| crystal | space group | theory | remark | formation energy per atom [eV atom⁻¹] |
|---|---|---|---|---|
| PbZnCu2Te4 | Aem2 | HSE06 | doubtful: it includes the strain energy of another functional's geometry | -0.25 |